Relaxed structures from a DFT study of the aqueous equilibrium [Mn(H2O)6]³⁺ + C6H5O7³⁻ ⇌ [Mn(C6H5O7)(H2O)3] + 3 H2O; ligand, in any protonation state: citrate

They can include metastable forms and fragments. Learned potentials proposed many of the starting structures.

A dissolved species (6 C, 11 H, 1 Mn and 10 O atoms, quintet), relaxed in B3LYP-D4 in a continuum of water:
28
pbc="F F F"
Mn -0.91 0.147 1.111
O 0.499 -0.456 0.123
C 0.392 -0.071 -1.247
C -0.607 -0.996 -1.956
C -1.977 -1.149 -1.301
O -2.151 -0.753 -0.074
O -2.893 -1.679 -1.937
C 1.785 -0.2 -1.885
C 2.879 0.599 -1.204
O 2.818 0.687 0.123
O 3.804 1.113 -1.81
C -0.123 1.404 -1.301
O -0.725 1.792 -0.239
O 0.043 2.08 -2.324
H -0.173 -2.009 -1.991
H -0.759 -0.678 -2.997
H 1.748 0.084 -2.943
H 2.089 -1.259 -1.831
O -2.499 0.876 2.126
O -0.757 -1.549 2.546
O 0.293 1.203 2.459
H 1.982 0.238 0.439
H -3.331 0.376 2.059
H -2.377 1.1 3.065
H 0.068 -2.057 2.486
H -0.87 -1.347 3.489
H 0.887 0.648 2.992
H 0.864 1.858 2.022

A dissolved species (6 C, 11 H, 1 Mn and 10 O atoms, quintet), relaxed in B3LYP-D4 in a continuum of water:
28
pbc="F F F"
Mn -1.468 -0.995 -0.5
O -0.463 0.5 0.868
C 0.939 0.276 0.638
C 1.35 -0.963 1.445
C 0.611 -2.28 1.214
O -0.486 -2.313 0.526
O 1.075 -3.302 1.732
C 1.76 1.483 1.103
C 1.371 2.759 0.403
O 0.262 2.954 -0.076
O 2.333 3.67 0.382
C 1.151 0.007 -0.879
O 0.134 -0.51 -1.491
O 2.225 0.252 -1.421
H 2.421 -1.154 1.291
H 1.222 -0.726 2.514
H 2.832 1.294 0.975
H 1.581 1.641 2.18
O -1.914 -2.384 -2.179
O -3.033 -1.326 0.378
O -2.432 0.577 -1.438
H -0.664 1.407 0.549
H 2.008 4.491 -0.037
H -1.533 -2.13 -3.035
H -2.858 -2.534 -2.349
H -2.946 -2.016 1.055
H -3.396 0.492 -1.537
H -2.085 0.83 -2.31

A dissolved species (6 C, 13 H, 1 Mn and 11 O atoms, quintet), relaxed in B3LYP-D4 in a continuum of water:
31
pbc="F F F"
Mn -1.14 0.849 0.004
O -0.148 -0.521 -0.63
C 0.803 -1.275 0.092
C 0.293 -1.623 1.501
C -0.019 -0.426 2.377
O -0.606 0.595 1.815
O 0.239 -0.426 3.582
C 2.133 -0.492 0.198
C 2.61 0.106 -1.11
O 3.038 -0.726 -2.03
O 2.617 1.32 -1.317
C 0.937 -2.634 -0.7
O 2.058 -2.897 -1.242
O -0.069 -3.362 -0.745
H -0.644 -2.191 1.391
H 1.016 -2.266 2.021
H 2.913 -1.159 0.592
H 2.004 0.34 0.901
O 0.33 2.474 -0.399
O -2.955 -0.481 0.168
O -1.8 1.264 -1.934
O -2.398 2.33 0.672
H 2.785 -1.686 -1.738
H 1.219 2.133 -0.668
H 0.487 3.054 0.362
H -2.87 -1.292 -0.359
H -3.813 -0.1 -0.078
H -2.755 1.161 -2.085
H -1.566 2.146 -2.273
H -2.52 3.095 0.083
H -2.18 2.691 1.548

A dissolved species (6 C, 9 H, 1 Mn and 9 O atoms, quintet), relaxed in B3LYP-D4 in a continuum of water:
25
pbc="F F F"
Mn -1.894 0.285 -0.363
O -0.337 -0.359 -1.008
C 0.714 -0.237 -0.063
C 1.203 1.225 -0.033
C 0.137 2.305 0.112
O 0.475 3.464 0.349
O -1.123 1.994 -0.049
C 1.828 -1.195 -0.541
C 3.208 -1.069 0.088
O 3.291 -1.051 1.405
O 4.221 -1.029 -0.596
C 0.131 -0.637 1.325
O -1.134 -0.538 1.429
O 0.888 -0.998 2.25
H 1.943 1.379 0.765
H 1.714 1.43 -0.988
H 1.949 -1.039 -1.619
H 1.491 -2.233 -0.385
O -2.91 -1.256 -1.191
O -3.655 0.996 0.308
H 2.362 -1.059 1.831
H -2.422 -1.82 -1.817
H -3.796 -1.111 -1.567
H -3.786 1.961 0.318
H -4.498 0.592 0.039

A dissolved species (6 C, 11 H, 1 Mn and 10 O atoms, quintet), relaxed in B3LYP-D4 in a continuum of water:
28
pbc="F F F"
Mn -0.536 1.247 -1.103
O -0.341 0.246 0.892
C 0.498 -0.896 0.638
C 1.948 -0.4 0.59
C 2.31 0.71 -0.393
O 1.379 1.367 -1.014
O 3.503 0.984 -0.553
C 0.344 -1.928 1.761
C -1.075 -2.408 1.921
O -1.173 -3.622 2.445
O -2.052 -1.733 1.625
C 0.107 -1.504 -0.741
O -0.405 -0.677 -1.586
O 0.318 -2.695 -0.978
H 2.212 -0.019 1.59
H 2.616 -1.251 0.391
H 0.631 -1.457 2.716
H 1.017 -2.778 1.6
O -0.366 2.003 -3.163
O -2.359 1.166 -1.186
O -0.591 3.135 -0.25
H -1.224 -0.1 1.152
H -2.114 -3.857 2.57
H -1.13 2.494 -3.506
H 0.41 2.556 -3.349
H -2.795 2.031 -1.257
H 0.212 3.672 -0.363
H -1.343 3.718 -0.448

A dissolved species (6 C, 13 H, 1 Mn and 11 O atoms, quintet), relaxed in B3LYP-D4 in a continuum of water:
31
pbc="F F F"
Mn 0.31 0.899 1.118
O -0.307 0.235 -0.448
C -0.398 -1.173 -0.569
C 0.805 -1.697 -1.417
C 1.08 -0.777 -2.578
O 0.466 -0.769 -3.628
O 2.093 0.07 -2.339
C -1.738 -1.546 -1.201
C -2.975 -1.028 -0.458
O -4.02 -0.858 -1.132
O -2.887 -0.841 0.796
C -0.215 -1.782 0.836
O 0.247 -0.923 1.711
O -0.4 -2.965 1.087
H 1.704 -1.749 -0.79
H 0.575 -2.699 -1.802
H -1.815 -2.646 -1.241
H -1.764 -1.188 -2.239
O -1.761 1.331 1.803
O 0.281 2.852 0.412
O 2.433 0.844 0.413
O 0.987 1.512 2.935
H 2.217 0.671 -3.099
H -1.878 1.341 2.766
H -2.267 0.537 1.469
H 1.134 3.317 0.375
H -0.343 3.454 0.854
H 2.458 0.665 -0.549
H 2.977 1.635 0.554
H 1.414 2.385 2.968
H 1.586 0.896 3.394

A dissolved species (6 C, 13 H, 1 Mn and 11 O atoms, quintet), relaxed in B3LYP-D4 in a continuum of water:
31
pbc="F F F"
Mn 0.742 -2.087 -0.333
O -2.377 2.557 -0.326
C -1.188 2.098 0.284
C -0.062 1.896 -0.792
C -0.101 0.516 -1.419
O 0.844 -0.283 -1.025
O -1.005 0.175 -2.195
C -1.608 0.812 1.042
C -0.482 -0.121 1.457
O -0.568 -1.342 1.102
O 0.5 0.337 2.098
C -0.673 3.205 1.238
O 0.199 2.872 2.161
O -1.049 4.358 1.098
H -0.217 2.665 -1.561
H 0.927 2.043 -0.342
H -2.168 1.103 1.945
H -2.294 0.26 0.389
O 0.641 -3.795 0.252
O 2.276 -1.562 1.126
O -0.764 -2.474 -1.787
O 2.317 -2.587 -1.688
H 2.322 -2.084 -2.52
H 0.972 -3.901 1.16
H 3.086 -1.201 0.729
H -1.559 -2.91 -1.438
H -2.297 3.521 -0.443
H 0.391 1.865 2.188
H -1.048 -1.58 -2.116
H 1.883 -0.83 1.657
H 2.36 -3.525 -1.94

A dissolved species with 12 outer waters (6 C, 35 H, 1 Mn and 22 O atoms, quintet), relaxed in B3LYP-D4 in a continuum of water:
64
pbc="F F F"
Mn -0.373 -1.651 0.469
O 0.463 -0.195 1.903
C 1.859 -0.13 1.607
C 2.5 -1.34 2.31
C 1.893 -2.723 2.072
O 0.794 -2.885 1.41
O 2.488 -3.695 2.564
C 2.49 1.172 2.1
C 2.131 2.363 1.244
O 1.154 2.364 0.501
O 2.954 3.38 1.369
C 2.058 -0.307 0.078
O 1.15 -0.99 -0.522
O 3.052 0.134 -0.51
H 3.567 -1.402 2.053
H 2.447 -1.167 3.397
H 3.583 1.079 2.143
H 2.146 1.368 3.129
O -0.768 -2.927 -1.376
O -1.869 -2.228 1.426
O -1.444 -0.234 -0.47
H -0.033 0.675 1.909
H 2.732 4.138 0.723
H -0.699 -2.296 -2.124
H -1.718 -3.171 -1.33
H -1.623 -2.841 2.137
H -2.436 -0.327 -0.464
H -1.166 -0.227 -1.439
O -0.619 -0.498 -2.944
H -1.276 -0.109 -3.574
H 0.218 0.02 -3.037
O -4.444 1.218 -2.568
H -4.32 2.121 -2.236
H -4.354 0.64 -1.775
O 1.111 3.509 -1.968
H 0.999 3.113 -1.072
H 0.225 3.8 -2.234
O -3.456 -3.174 -0.539
H -3.983 -3.969 -0.369
H -2.969 -2.976 0.302
O -3.344 -0.109 2.215
H -2.808 -0.929 2.041
H -3.819 -0.27 3.044
O 1.754 0.959 -3.038
H 1.528 1.873 -2.756
H 2.286 0.61 -2.296
O 1.25 -6.155 2.27
H 0.515 -6.024 1.653
H 1.666 -5.264 2.348
O -1.286 1.744 2.235
H -1.425 2.331 1.476
H -2.076 1.151 2.251
O 5.268 1.801 -0.086
H 4.918 2.536 0.441
H 4.499 1.201 -0.18
O 2.492 5.295 -0.339
H 2.052 4.825 -1.085
H 3.33 5.626 -0.7
O -4.126 -0.486 -0.423
H -4.147 -0.309 0.543
H -4.128 -1.466 -0.515
O -2.581 0.61 -4.485
H -3.275 0.822 -3.81
H -3.008 -0.002 -5.103

A dissolved species with 12 outer waters (6 C, 35 H, 1 Mn and 22 O atoms, quintet), relaxed in B3LYP-D4 in a continuum of water:
64
pbc="F F F"
Mn -0.864 -0.081 0.552
O 0.385 -0.956 -0.535
C 0.32 -0.538 -1.893
C -0.905 -1.163 -2.58
C -2.236 -1.02 -1.858
O -2.28 -0.684 -0.617
O -3.286 -1.276 -2.479
C 1.608 -0.999 -2.593
C 2.884 -0.465 -1.977
O 2.88 -0.32 -0.652
O 3.886 -0.206 -2.619
C 0.195 1.018 -1.894
O -0.398 1.51 -0.89
O 0.682 1.687 -2.833
H -0.732 -2.248 -2.673
H -1.021 -0.771 -3.6
H 1.594 -0.736 -3.656
H 1.658 -2.099 -2.519
O -2.2 0.942 1.572
O -1.091 -1.831 1.958
O 0.531 0.606 1.763
H 1.971 -0.553 -0.296
H -3.141 0.582 1.584
H -1.931 1.19 2.516
H -0.385 -2.475 1.733
H -0.882 -1.552 2.88
H 1.147 -0.075 2.16
H 1.103 1.37 1.455
O -5.497 -0.678 -0.918
H -6.085 -1.449 -0.92
H -4.728 -0.938 -1.481
O 4.098 0.569 1.716
H 5.054 0.635 1.864
H 3.993 0.246 0.799
O 2.295 3.469 -1.347
H 1.729 2.929 -1.943
H 3.189 3.381 -1.71
O -1.386 1.576 3.987
H -0.686 2.245 3.795
H -0.903 0.756 4.231
O 2.193 -1.165 2.832
H 2.06 -1.915 2.21
H 3.009 -0.698 2.546
O -4.672 0.037 1.591
H -4.963 -0.258 0.689
H -4.732 -0.755 2.146
O 0.479 3.531 3.306
H 1.123 3.263 2.613
H 1.019 3.883 4.029
O 0.741 1.031 -5.523
H 0.761 1.224 -4.558
H 1.587 1.364 -5.856
O -3.25 -1.993 -5.156
H -4.181 -2.115 -5.395
H -3.268 -1.739 -4.205
O 1.231 -3.051 1.009
H 1.023 -2.501 0.222
H 1.481 -3.926 0.679
O -0.154 -0.922 4.404
H -0.218 -1.429 5.228
H 0.776 -1.006 4.107
O 2.174 2.588 1.255
H 2.984 2.064 1.433
H 2.237 2.893 0.315
